{"compound": "Mo thermal ALD on Mo(110) with MoOCl3 as the precursor and HCOOH as the co-reactant", "system": "doses: 10 Pa for 2 s then 100 Pa for 10 s, with 5 s purges", "method": "a mean-field microkinetic model on RPBE//rev-vdW-DF2 (worse than guessing on published processes)", "remark": "this model missed its lab check; saturation is unsure, as dense layers rebuild the surface; no growth of Mo; that may be false, as this functional puts deposition too far uphill; not yet steady", "net number of Mo atoms deposited per unit area per cycle at 200 °C [atoms/nm²]": 0.00}